First-principles data

At the r2SCAN+rVV10 level, LuOF [R-3m] shows a volume per atom of 13 Å³/atom.
At the r2SCAN+U level, Ba3FeRuO7 [I4mm] shows a formation energy from the elements of -2.4 eV per atom.
According to HSE, Na3LaBr6 [P21/c] has a theoretical bandgap energy of 4.0 eV.
At the GGA-PBEsol level, RhPdH3 [R3m] shows a volume per atom of 8 Å³/atom.
As measured, Rb2MoO4 (C2/m) has a density of 3.85 g/cm³. According to r²SCAN, dirubidium molybdate [Fddd] has a ρ of 3.60 g cm⁻³, a formation energy with respect to competing phases of 12 meV/atom and a cohesive energy (E_coh) of 4.90 eV per atom.
According to r²SCAN, URuB4 [Pbam] has a volume per atom of 10 Å³/atom.
At the r²SCAN level, PrMgCu2 [R-3m] shows a volume per atom of 20 Å³/atom.
According to r²SCAN, ThIrSi [I41md] has a volume per atom of 21 Å³/atom.
At the r²SCAN level, KNbSe3 [Pna21] shows a formation energy from the elements of -1.1 eV per atom.
At the r²SCAN level, NaLa3Fe4O12 [I4/mmm] shows a largest atomic magnetic moment of 3.42 μB, a saturation magnetic polarisation Js of 0.00 T, an absolute value of the spin polarization at EF of 0.0 % and a magnetic energy difference ΔE = E_other − EFM (lowest-energy other order) of -34 meV per magnetic atom.
At the HSE level, LuAc2ScO6 [P21/c] shows a volume per atom of 15 Å³/atom.
At the r²SCAN level, NdMg2Pt3In3 [Amm2] shows a volume per atom of 21 Å³/atom.
Measurements on CsMgCl3 (P63/mmc) find a density of 3.07 g/cm³ (hexagonal, CsNiCl3 type, single crystal, directly measured density). At the r²SCAN level, hexagonal CsMgCl3 [P63/mmc] shows a ρ of 3.07 g cm⁻³, a formation energy with respect to competing phases of -33 meV/atom and a cohesive energy (E_coh) of 3.54 eV per atom.
At the r²SCAN level, YPtHg [P-62m] shows a ρ of 12.47 g cm⁻³, a formation energy with respect to competing phases of -28 meV/atom, a cohesive energy (E_coh) of 4.35 eV per atom and an electronic DOS g(EF) of 0.82 per eV per atom.
According to r2SCAN+rVV10, Pa3TaSb5 [P63/mcm] has a ρ of 11.08 g cm⁻³, a formation energy with respect to competing phases of 22 meV/atom, a cohesive energy (E_coh) of 5.32 eV per atom and an electronic DOS g(EF) of 0.70 per eV per atom.
According to r2SCAN+rVV10, AgAlSiO4 [R-3m] has a volume per atom of 13 Å³/atom.
According to r²SCAN, ZnTeO4 [I-4] has a net magnetization of 0.0 μB/atom.
According to r²SCAN, Ti2W3Ru3 [P4/mmm] has a ρ of 13.20 g cm⁻³, a formation energy with respect to competing phases of 109 meV/atom, a cohesive energy (E_coh) of 6.84 eV per atom and an electronic DOS g(EF) of 0.64 per eV per atom.
According to GGA-PBE, InTaF6 [Fm-3m] has a ρ of 3.17 g cm⁻³ and a cohesive energy (E_coh) of 5.12 eV per atom.
Experiment gives MnSe (α, Fm-3m) a formation enthalpy of -171.5 kJ/mol (298.15 K). At the GGA-PBE level, MnSe [Cmcm] shows a formation energy from the elements of -0.4 eV per atom.
At the GGA-PBE level, Cu3O4 [Pm-3n] shows a shear modulus μ of 20 GPa and a Young's modulus of 57 GPa.
At the r²SCAN level, CaAuIn2 [Cmcm] shows a shear modulus μ of 35 GPa and a Young's modulus of 88 GPa.
At the the RPA on formation and cohesion (on PBEsol's orbitals) level, CaCuAs [P63/mmc] shows an E_coh (RPA) of 3.41 eV per atom.
According to GGA-PBEsol, Li2Ba6Cd2S9 [P3m1] has a volume per atom of 28 Å³/atom.
According to r2SCAN+U, FeAl(BO3)2 [R-3] has a volume per atom of 8 Å³/atom.
At the HSE level, LiScPb [F-43m] shows a theoretical bandgap energy of 1.1 eV.
According to r²SCAN, HgAl(CO3)2 [R-3] (remark: the magnetic order is undecided) has a net magnetization of 0.0 μB/atom.
At the HSE06 with spin-orbit coupling level, Cs2NaTaS4 [Fddd] shows a difference between the direct and fundamental band gaps (HSE06+SOC) of 0.00 eV and a decrease in the HSE06 bandgap on including SOC of 0.00 eV.
According to r2SCAN+U+rVV10, FeWO4Cl [P4/nmm] has a volume per atom of 16 Å³/atom.
Measurements on MnFeO3 (bixbyite, Ia-3) find a density of 4.945 g/cm³. At the r2SCAN+U level, MnFeO3 [C2] shows a ρ of 5.18 g cm⁻³ and a formation energy with respect to competing phases of 35 meV/atom.
According to HSE, Na2RuSbO6 [R-3] has a formation energy from the elements of -1.4 eV per atom.
According to r²SCAN, CuSeO4 [Cmcm] has a volume per atom of 12 Å³/atom.